First-principles data

| Compound | Space group | Functional | Enthalpy of formation [eV atom⁻¹] |
|---|---|---|---|
| ZnYPd2 | #123 | LDA | -0.69 |
| CdZn5STe2Se3 | Cm | PET-OMAD-S (machine-learned potential) | -0.56 |
| NiCuIn | #216 | r²SCAN | 0.13 |
| LaLuNb2O8 | #82 | PBEsol | -3.18 |